DFT results

With r2SCAN + spin-orbit coupling, we obtain for FeLaBC (space group P4/nmm, No. 129) an orbital magnetic moment of iron with spins along c of 0.067 Bohr magnetons and a lanthanum orbital moment m_orb for S ∥ a of -0.007 Bohr magnetons.
With r2SCAN + spin-orbit coupling, we obtain for Mn3ZnO7 (space group R-3, No. 148) an orbital magnetic moment of manganese with spins along c of -0.014 Bohr magnetons.
With r2SCAN + spin-orbit coupling, we obtain for Ga2NiMn (space group P4/mmm, No. 123) an orbital magnetic moment of manganese with spins along c of 0.018 Bohr magnetons and a manganese orbital moment m_orb for S ∥ a of 0.011 Bohr magnetons.
Calculations on hexagonal YFO (space group P63/mmc, No. 194) with r2SCAN + spin-orbit coupling yield an orbital magnetic moment of iron with spins along c of 0.020 Bohr magnetons and an iron orbital moment m_orb for S ∥ a of 0.016 Bohr magnetons.
Calculations on Ni2PtZn (space group P4/mmm) with r2SCAN + spin-orbit coupling yield an orbital magnetic moment of nickel with spins along c of 0.040 Bohr magnetons, a nickel orbital moment m_orb for S ∥ a of 0.025 Bohr magnetons and a platinum orbital moment m_orb for S ∥ a of 0.053 Bohr magnetons.
Calculations on MnKFrCl4 (space group P21/m, No. 11) with r2SCAN + spin-orbit coupling yield an orbital contribution to the Mn magnetic moment with spins oriented along [1 0 0.65] of 0.005 Bohr magnetons and a Mn orbital magnetic moment (spin quantization axis along b) of 0.005 Bohr magnetons.
With r2SCAN + spin-orbit coupling, we obtain for IrFeSi (space group Pnma, No. 62) an orbital magnetic moment of iron with spins along c of 0.053 Bohr magnetons, a Fe orbital magnetic moment (spin quantization axis along b) of 0.056 Bohr magnetons and an Ir orbital magnetic moment (spin quantization axis along b) of 0.033 Bohr magnetons.
Calculations on Ir5MnSc6 (space group Cmmm, No. 65) with r2SCAN + spin-orbit coupling yield a manganese orbital moment m_orb for S ∥ a of 0.018 Bohr magnetons and a Mn orbital magnetic moment (spin quantization axis along b) of 0.014 Bohr magnetons.
With r2SCAN + spin-orbit coupling, we obtain for FeNiSn4 (space group P4/mcc) an iron orbital moment m_orb for S ∥ a of 0.081 Bohr magnetons.
Calculations on Fe2NiB2 (space group P4/mbm) with r2SCAN + spin-orbit coupling yield an orbital magnetic moment of iron with spins along c of 0.043 Bohr magnetons, an orbital magnetic moment of nickel with spins along c of 0.028 Bohr magnetons, an orbital magnetic moment of boron with spins along c of -0.001 Bohr magnetons, an iron orbital moment m_orb for S ∥ a of 0.033 Bohr magnetons and a boron orbital moment m_orb for S ∥ a of -0.002 Bohr magnetons.
Calculations on Hf3Mn2Cu (space group P4/mmm) with r2SCAN + spin-orbit coupling yield an orbital magnetic moment of copper with spins along c of 0.013 Bohr magnetons and a copper orbital moment m_orb for S ∥ a of 0.009 Bohr magnetons.
Calculations on K2MnCrCl6 (space group I4/m) with r2SCAN + spin-orbit coupling yield an orbital magnetic moment of manganese with spins along c of 0.003 Bohr magnetons, a manganese orbital moment m_orb for S ∥ a of 0.005 Bohr magnetons and a chromium orbital moment m_orb for S ∥ a of -0.008 Bohr magnetons.